Computed values

PBEsol+DMFT gives MoTa$_{2}$W$_{6}$Nb$_{3}$ (Immm) a maximum dynamically screened moment of a d shell in the paramagnetic state of 0.072 Bohr magnetons, a largest instantaneous d-shell magnetic moment of 1.730 Bohr magnetons and a mass enhancement m*/m of 1.029.
PBEsol+DMFT predicts that Al$_{3}$PtRu$_{2}$ (P4/mmm) has a maximum dynamically screened moment of a d shell in the paramagnetic state of 0.057 Bohr magnetons, a largest instantaneous d-shell magnetic moment of 1.358 Bohr magnetons and a mass enhancement m*/m of 1.098.
PBEsol+DMFT gives CrTi$_{2}$N$_{3}$ (I4/mmm) a maximum dynamically screened moment of a d shell in the paramagnetic state of 1.799 Bohr magnetons and a largest instantaneous d-shell magnetic moment of 2.392 Bohr magnetons.
PBEsol+DMFT gives Ni$_{2}$PdLu$_{3}$ (P4/mmm) a maximum dynamically screened moment of a d shell in the paramagnetic state of 0.081 Bohr magnetons, a largest instantaneous d-shell magnetic moment of 1.009 Bohr magnetons and a mass enhancement m*/m of 1.137.
PBEsol+DMFT predicts that Ni$_{3}$CoFe (R3m) has a maximum dynamically screened moment of a d shell in the paramagnetic state of 1.975 Bohr magnetons and a largest instantaneous d-shell magnetic moment of 2.464 Bohr magnetons.
PBEsol+DMFT gives PdFeCo6 (Cmmm) a maximum dynamically screened moment of a d shell in the paramagnetic state of 2.162 Bohr magnetons and a largest instantaneous d-shell magnetic moment of 2.567 Bohr magnetons.
PBEsol+DMFT gives TiSn$_{2}$Te$_{2}$Se$_{4}$ (C2/m) (-3% (001) biaxial strain, out-of-plane dimension fixed) a maximum dynamically screened moment of a d shell in the paramagnetic state of 0.100 Bohr magnetons, a largest instantaneous d-shell magnetic moment of 1.466 Bohr magnetons and a mass enhancement m*/m of 1.048.
PBEsol+DMFT gives PbCa2CuSi2O8 (P-3m1) (on the lattice of BaCa2CuSi2O8) a maximum dynamically screened moment of a d shell in the paramagnetic state of 0.925 Bohr magnetons and a largest instantaneous d-shell magnetic moment of 0.964 Bohr magnetons.
PBEsol+DMFT predicts that CuRuO$_{3}$ (R-3) has a maximum dynamically screened moment of a d shell in the paramagnetic state of 0.897 Bohr magnetons, a largest instantaneous d-shell magnetic moment of 1.750 Bohr magnetons and a mass enhancement m*/m of 2.645.
PBEsol+DMFT gives Pt$_{3}$Co$_{3}$ReMn$_{2}$V$_{3}$ (P-1) (+1.5% (100) biaxial strain) a maximum dynamically screened moment of a d shell in the paramagnetic state of 2.029 Bohr magnetons and a largest instantaneous d-shell magnetic moment of 2.737 Bohr magnetons.
PBEsol+DMFT predicts that GaCo$_{3}$ (Pm-3m) (-1% (001) biaxial strain) has a maximum dynamically screened moment of a d shell in the paramagnetic state of 0.710 Bohr magnetons, a largest instantaneous d-shell magnetic moment of 1.553 Bohr magnetons and a mass enhancement m*/m of 2.237.
PBEsol+DMFT predicts that TiLiSe$_{2}$ (P-3m1) (P = 4 GPa) has a maximum dynamically screened moment of a d shell in the paramagnetic state of 0.295 Bohr magnetons, a largest instantaneous d-shell magnetic moment of 1.575 Bohr magnetons and a mass enhancement m*/m of 1.326.
PBEsol+DMFT gives MnSe2 (R-3m) a maximum dynamically screened moment of a d shell in the paramagnetic state of 2.945 Bohr magnetons and a largest instantaneous d-shell magnetic moment of 3.221 Bohr magnetons.
PBEsol+DMFT predicts that RuCoPbO6 (P312) (-2.25% uniaxial strain along [0001], other dimensions held) has a maximum dynamically screened moment of a d shell in the paramagnetic state of 1.365 Bohr magnetons and a largest instantaneous d-shell magnetic moment of 2.079 Bohr magnetons.
PBEsol+DMFT predicts that MnCo$_{4}$Fe (P6/mmm) has a maximum dynamically screened moment of a d shell in the paramagnetic state of 1.987 Bohr magnetons, a largest instantaneous d-shell magnetic moment of 2.796 Bohr magnetons and a mass enhancement m*/m of 2.379.
PBEsol+DMFT gives Ni$_{3}$Ag$_{7}$ (C2/m) a maximum dynamically screened moment of a d shell in the paramagnetic state of 0.414 Bohr magnetons, a largest instantaneous d-shell magnetic moment of 1.015 Bohr magnetons and a mass enhancement m*/m of 2.400.
PBEsol+DMFT gives VTiZrN$_{3}$ (P3m1) (-4.5% (11-20) biaxial strain, out-of-plane dimension fixed) a maximum dynamically screened moment of a d shell in the paramagnetic state of 0.677 Bohr magnetons, a largest instantaneous d-shell magnetic moment of 1.873 Bohr magnetons and a mass enhancement m*/m of 1.599.
PBEsol+DMFT predicts that Ga$_{3}$CoTi$_{4}$ (P4/mmm) has a maximum dynamically screened moment of a d shell in the paramagnetic state of 0.279 Bohr magnetons, a largest instantaneous d-shell magnetic moment of 1.653 Bohr magnetons and a mass enhancement m*/m of 1.317.
PBEsol+DMFT gives Co$_{4}$VHf$_{3}$ (P4/mmm) (+2% (001) biaxial strain) a maximum dynamically screened moment of a d shell in the paramagnetic state of 0.754 Bohr magnetons, a largest instantaneous d-shell magnetic moment of 2.042 Bohr magnetons and a mass enhancement m*/m of 1.856.
PBEsol+DMFT gives Co$_{10}$WNb (P312) (P = 1.5 GPa) a maximum dynamically screened moment of a d shell in the paramagnetic state of 0.479 Bohr magnetons, a largest instantaneous d-shell magnetic moment of 1.732 Bohr magnetons and a mass enhancement m*/m of 1.681.
PBEsol+DMFT gives Hf2MnSe3S3 (Cm) a maximum dynamically screened moment of a d shell in the paramagnetic state of 3.427 Bohr magnetons and a largest instantaneous d-shell magnetic moment of 3.632 Bohr magnetons.
PBEsol+DMFT predicts that ZrNbSi$_{2}$Bi$_{2}$ (P4mm) has a maximum dynamically screened moment of a d shell in the paramagnetic state of 0.086 Bohr magnetons, a largest instantaneous d-shell magnetic moment of 1.742 Bohr magnetons and a mass enhancement m*/m of 1.041.
PBEsol+DMFT predicts that Y2Pd2O5 (P42/m) has a maximum dynamically screened moment of a d shell in the paramagnetic state of 0.000 Bohr magnetons and a largest instantaneous d-shell magnetic moment of 0.868 Bohr magnetons.
PBEsol+DMFT gives ordered CdMnS$_{0.5}$Se$_{1.5}$ (P1) (uniaxial [001] strain of +1.2%) a maximum dynamically screened moment of a d shell in the paramagnetic state of 4.820 Bohr magnetons and a largest instantaneous d-shell magnetic moment of 4.839 Bohr magnetons.
PBEsol+DMFT predicts that La2CrRu3P4 (P-4m2) has a maximum dynamically screened moment of a d shell in the paramagnetic state of 2.455 Bohr magnetons and a largest instantaneous d-shell magnetic moment of 3.008 Bohr magnetons.
PBEsol+DMFT predicts that MnCo6 (C2/m) has a maximum dynamically screened moment of a d shell in the paramagnetic state of 1.308 Bohr magnetons, a largest instantaneous d-shell magnetic moment of 2.436 Bohr magnetons and a mass enhancement m*/m of 1.970.
PBEsol+DMFT gives VTaSi$_{6}$C$_{8}$ (Pm) (uniaxial [100] strain of +1.5%) a maximum dynamically screened moment of a d shell in the paramagnetic state of 0.397 Bohr magnetons, a largest instantaneous d-shell magnetic moment of 1.734 Bohr magnetons and a mass enhancement m*/m of 1.196.
PBEsol+DMFT predicts that CoTa$_{8}$ (I4/mmm) (-1% (001) biaxial strain) has a maximum dynamically screened moment of a d shell in the paramagnetic state of 0.223 Bohr magnetons, a largest instantaneous d-shell magnetic moment of 1.502 Bohr magnetons and a mass enhancement m*/m of 1.065.
PBEsol+DMFT predicts that AuMn$_{3}$N (P-4m2) (-3% (110) biaxial strain) has a maximum dynamically screened moment of a d shell in the paramagnetic state of 3.517 Bohr magnetons and a largest instantaneous d-shell magnetic moment of 3.687 Bohr magnetons.
PBEsol+DMFT predicts that Pt$_{5}$Rh (P4/mmm) (+3% (001) biaxial strain) has a maximum dynamically screened moment of a d shell in the paramagnetic state of 0.262 Bohr magnetons, a largest instantaneous d-shell magnetic moment of 1.306 Bohr magnetons and a mass enhancement m*/m of 1.072.
PBEsol+DMFT predicts that Cu$_{3}$Ag$_{2}$Rh (P3m1) has a maximum dynamically screened moment of a d shell in the paramagnetic state of 0.237 Bohr magnetons, a largest instantaneous d-shell magnetic moment of 1.240 Bohr magnetons and a mass enhancement m*/m of 1.223.
PBEsol+DMFT gives Ti$_{3}$S$_{3}$Se$_{2}$Te (P3m1) a maximum dynamically screened moment of a d shell in the paramagnetic state of 0.087 Bohr magnetons, a largest instantaneous d-shell magnetic moment of 1.517 Bohr magnetons and a mass enhancement m*/m of 1.084.